DFT results

According to r2SCAN+rVV10, the reaction O-H* + GeF4 → O-GeF3* + HF (first ligand exchange) on α-cristobalite SiO2(101) at a hydroxyl coverage of 4.9 nm⁻² (one OH per silanol Si) (1.63 nm² supercell) (remark: the saddle covers only part of the step) has a change in the cell's outward dipole (at the transition state, from the surface before the step) of -0.63 e Å.